PtNiGeSi in Pmn21 (on the lattice of PtPdGeSi) was studied in DFT-PBE, where its DOS within ~0.2 eV of E<sub>F</sub> equals 0.330 states/eV per atom. Within revTPSS, TiFeO3 in R3c (remark: doubtful) is found to have a DOS within ~0.2 eV of E<sub>F</sub> of 0.211 states/eV per atom and a spin polarization near E<sub>F</sub> of -100 %. Within DFT-r2SCAN, MnPdPt2 in P4mm is found to have a DOS within ~0.2 eV of E<sub>F</sub> of 0.798 states/eV per atom, a spin polarization near E<sub>F</sub> of 23.37 % and a maximum spin magnetic moment on a single atom of 4.091 μ_B. tetragonal BiSc<sub>2</sub>InN<sub>4</sub> in No. 123 (-2% biaxial strain in the (001) plane) was studied in DFT-PBEsol, where its DOS within ~0.2 eV of E<sub>F</sub> equals 0.147 states/eV per atom, its E<sub>strained</sub> − E<sub>unstrained</sub> equals 13.24 meV per atom and its mean in-plane stress σ<sub>∥</sub> (positive = tensile) equals -8.249 GPa. Within DFT (LDA), rhombohedral ordered In<sub>0.5</sub>Al<sub>0.5</sub>O in No. 166 is found to have a DOS within ~0.2 eV of E<sub>F</sub> of 0.112 states/eV per atom. Within DFT-PBEsol, a two-dimensional crystal of TiPBr (-1.5% uniaxial strain in its plane, at right angles to a shortest lattice vector) is found to have a DOS within ~0.2 eV of E<sub>F</sub> of 0.199 states/eV per atom, an E<sub>strained</sub> − E<sub>unstrained</sub> of 3.167 meV per atom and a σ<sub>2D</sub> (uniaxial, tensile positive) of -2.437 N/m. rhombohedral HfMoVC<sub>2</sub> in No. 160 was studied in DFT-PBE, where its DOS within ~0.2 eV of E<sub>F</sub> equals 0.307 states/eV per atom. cubic AgCuCoSn in No. 216 (at 5 GPa) was studied in DFT-r2SCAN, where its DOS within ~0.2 eV of E<sub>F</sub> equals 0.283 states/eV per atom, its average Fermi velocity equals 7.883 10⁵ m/s and its spin polarization near E<sub>F</sub> equals -11.78 %. Within DFT-PBEsol, hexagonal WN in No. 194 (-1.5% biaxial strain in the (0001) plane) is found to have a DOS within ~0.2 eV of E<sub>F</sub> of 0.306 states/eV per atom, an E<sub>strained</sub> − E<sub>unstrained</sub> of 12.01 meV per atom and a mean in-plane stress σ<sub>∥</sub> (positive = tensile) of -13.23 GPa. Ta2VOs in Fm-3m was studied in DFT-PBE, where its DOS within ~0.2 eV of E<sub>F</sub> equals 0.631 states/eV per atom, its average Fermi velocity equals 4.503 10⁵ m/s, its isotropic shear modulus μ (Hill approximation) equals 98.07 GPa, its Young's modulus (Voigt–Reuss–Hill average) equals 259.9 GPa, its C<sub>11</sub> equals 405.8 GPa and its C<sub>12</sub> equals 168.9 GPa. Within DFT-PBEsol, monoclinic PbBi in No. 12 (-0.5% uniaxial strain along [100]) is found to have a DOS within ~0.2 eV of E<sub>F</sub> of 0.544 states/eV per atom. Within DFT-r2SCAN, TaHfMoC3 in P3m1 (on the lattice of TaWMoC3) is found to have a DOS within ~0.2 eV of E<sub>F</sub> of 0.364 states/eV per atom. rhombohedral PbSnAs<sub>2</sub> in No. 160 (on the lattice of PbGeAs2) was studied in PBE+D3(BJ), where its DOS within ~0.2 eV of E<sub>F</sub> equals 0.225 states/eV per atom and its average Fermi velocity equals 3.895 10⁵ m/s. Experiment gives MnCo2Si (Fm-3m) an ordered moment of 3.6 μB (L21, for Mn). full-Heusler MnCo<sub>2</sub>Si was studied in DFT-PBEsol, where its DOS within ~0.2 eV of E<sub>F</sub> equals 0.300 states/eV per atom, its average Fermi velocity equals 5.208 10⁵ m/s, its spin polarization near E<sub>F</sub> equals 97.05 %, its maximum spin magnetic moment on a single atom equals 2.935 μ_B, its polarization-averaged intraband plasma energy equals 4.672 eV and its direction-averaged ρλ equals 12.74 10⁻¹⁶ Ω m². trigonal AgIn in No. 164 (+1% biaxial strain in the (0001) plane) was studied in r2SCAN+SOC (remark: doubtful: the k-mesh, or the interpolation on it, may be too coarse), where its DOS within ~0.2 eV of E<sub>F</sub> equals 0.353 states/eV per atom and its average Fermi velocity equals 9.733 10⁵ m/s. Within DFT (LDA), B32 LiAl is found to have a DOS within ~0.2 eV of E<sub>F</sub> of 0.182 states/eV per atom and an average Fermi velocity of 5.368 10⁵ m/s. A sheet of NbWS3Se was studied in GFN1-xTB (tight binding), where its DOS within ~0.2 eV of E<sub>F</sub> equals 0.750 states/eV per atom. Within DFT-r2SCAN, orthorhombic ordered Hf<sub>0.6</sub>Zr<sub>0.4</sub>N in No. 71 is found to have a DOS within ~0.2 eV of E<sub>F</sub> of 0.279 states/eV per atom. Within DFT (LDA), orthorhombic RuNi<sub>2</sub>Cu in No. 65 is found to have a DOS within ~0.2 eV of E<sub>F</sub> of 1.377 states/eV per atom and an average Fermi velocity of 2.424 10⁵ m/s. tetragonal SrRuN<sub>2</sub> in No. 129 was studied in DFT-PBEsol, where its DOS within ~0.2 eV of E<sub>F</sub> equals 0.617 states/eV per atom. Within DFT-PBE, rock-salt HgSe in Fm-3m is found to have a DOS within ~0.2 eV of E<sub>F</sub> of 0.509 states/eV per atom and an average Fermi velocity of 6.827 10⁵ m/s. hexagonal KHgAs in No. 186 (on the lattice of KSnAs) was studied in AM05 (remark: doubtful), where its DOS within ~0.2 eV of E<sub>F</sub> equals 0.244 states/eV per atom. orthorhombic TiTaSi<sub>4</sub> in No. 22 was studied in WC, where its DOS within ~0.2 eV of E<sub>F</sub> equals 0.262 states/eV per atom. As measured, unstrained TiN (cubic, Fm-3m) has a shear modulus of 192 GPa and a Young's modulus of 370 GPa. Within WC, TiN in Fm-3m (on the lattice of ZrN) is found to have a DOS within ~0.2 eV of E<sub>F</sub> of 0.577 states/eV per atom, an average Fermi velocity of 5.535 10⁵ m/s, an isotropic shear modulus μ (Hill approximation) of 87.07 GPa, a Young's modulus (Voigt–Reuss–Hill average) of 196.6 GPa, a C<sub>11</sub> of 153.0 GPa and a C<sub>12</sub> of 55.89 GPa.